GaIn3Hf8C4 (Imm2) by DFT-PBEsol => density of states within about 0.4 eV of the Fermi level 0.283 states/eV per atom, energy of mixing from Hf2GaC and Hf2InC in the P63/mmc structure 5.662 meV/atom
In5As4Sb (Imm2), (100) slab, d_slab = 6.6 Å by DFT-r2SCAN => surface energy 0.57 J/m2